Calculated properties

formula & system & method & remark & result \\
\hline
gas-phase dissociation styrene → C8H7 (SMILES [CH]=Cc1ccccc1) + H & - & CCSD(T)//ωB97X-D3(BJ) & not checked against measurements & 0 K bond dissociation energy 4.72 eV \\
La/Ta co-doped tetragonal Hf0.5Zr0.5O2 (P42/nmc) with 3.12% La and 3.12% Ta on the cation sites & fully relaxed, single Hf15Zr15LaTaO64 SQS & HSE06 & not checked against measurements & shortest axis of the pseudocubic unit cell 5.084 Å; length of the middle pseudocubic axis 5.088 Å; length of the longest pseudocubic cell edge 5.220 Å \\